DFT results

YCo4Ni (P-6m2)
functional: DFT (r2SCAN)
maximum local magnetic moment: 1.86 μ_B
magnetic polarization J: 0.95 T
abs((N_↑ − N_↓)/(N_↑ + N_↓)) at EF: 57 %
energy change from FM to the most stable non-FM ordering: 67.3 meV per magnetic atom

KNi2Te2 (I4/mmm)
functional: DFT (r2SCAN)
remark: the magnetic order is undecided
net spin moment: 0.0 μB/atom

silver(II) sulfate (AgSO4) (P-1)
functional: DFT (r2SCAN)
formation energy per atom: -1.0 eV per atom

NiMnVO5 (C2/c)
functional: PBE+U
ρ: 4.09 g/cm^3

KCoVO4 (I-4)
functional: DFT (PBE)
maximum local magnetic moment: 2.21 μ_B
magnetic polarization J: 0.00 T
energy change from FM to the most stable non-FM ordering: -8 meV per magnetic atom

SrCa2BiN (Pmma)
functional: DFT (r2SCAN)
V/N: 25 Å^3/atom

lithium beryllium silicate (Li2BeSiO4) (I-42m)
functional: hybrid DFT (HSE06)
calculated min. direct gap: 7.68 eV

2H-molybdenum diselenide
functional: r2SCAN+D4
V/N: 21 Å^3/atom

CsCd3ScS5 (R3m)
functional: HISS
band gap calculated with HISS: 3.13 eV
calculated difference between the lowest direct and fundamental band gaps (E_dir − Eg) in HISS: 0.00 eV

Zr5Sn2S12 (P-3m1)
functional: DFT (PBE)
formation energy per atom: -1.3 eV per atom

Ca2GeICl4 (P-3m1)
functional: r2SCAN+rVV10
net spin moment: 0.0 μB/atom

Ba3MnN3 (P63/m), double counting: fixed, kelvin: 600
functional: PBEsol+DMFT at 600 K with a fixed double counting, paramagnetic
paramagnetic DMFT band gap: 0.0 eV
m*/m_DFT from DMFT: 2.3
DMFT Sommerfeld coefficient Cel/T per formula unit: 27.2 mJ/(mol K²)
maximum single-axis long-lived local moment of the paramagnetic phase from DMFT: 1.2 μ_B
largest unscreened (instantaneous) local moment along one axis within DMFT: 2.05 μ_B

LiBC (P-6m2)
functional: DFT-LDA
ρ: 2.25 g/cm^3
total DOS at the Fermi energy: 0.048 per eV per atom

SrMnAsF (P4/nmm)
functional: DFT (r2SCAN)
V/N: 19 Å^3/atom

TaNbBe4 (Immm)
functional: DFT (r2SCAN)
formation energy per atom: -0.2 eV per atom

Rb7Pd4O8 (C2/m)
functional: DFT (r2SCAN)
maximum local magnetic moment: 0.19 μ_B
magnetic polarization J: 0.03 T
abs((N_↑ − N_↓)/(N_↑ + N_↓)) at EF: 53 %
energy change from FM to the most stable non-FM ordering: 0.0 meV per magnetic atom

K2AgF6 (C2/m), compare: mixture
functional: DFT-LDA
volume in the local-density approximation: 13.50 Å^3/atom
LDA-calculated formation enthalpy ΔHf at 0 K: -2.014 eV per atom
highest LDA on-site magnetic moment: 0.32 μ_B

Bi2MoO5I2 (Amm2)
functional: hybrid DFT (HSE06)
calculated band gap: 1.7 eV

CaGeN2 (I-42d)
functional: an optimally tuned hybrid (PBE-based, with a spin-orbit correction)
offset of the lowest direct gap above the band gap, calculated with the optimally tuned hybrid: 0.00 eV

LiBiO2 (P4/nmm)
functional: r2SCAN+D4
ρ: 7.46 g/cm^3
energy relative to the most stable decomposition products: 63 meV per atom

CoIn2 (Fddd)
functional: DFT (PBE)
calculated band gap: 0.0 eV

BeMnSiO4 (I-4), double counting: following, kelvin: 600
functional: PBEsol+DMFT at 600 K
magnetic-ion share of the DMFT DOS at the gap edge where that share is smaller (0 if gapless or if a wide band sets the gap): 0.0 %
mean long-time local moment on manganese in dynamical mean-field theory: 4.9 μ_B

K2BeH4 (P-3m1)
functional: DFT (PBE)
ρ: 1.34 g/cm^3
energy relative to the most stable decomposition products: 36 meV per atom
atomisation energy per atom: 2.34 eV per atom

CsInBiSb (C2/m)
functional: hybrid DFT (HSE06)
calculated min. direct gap: 1.38 eV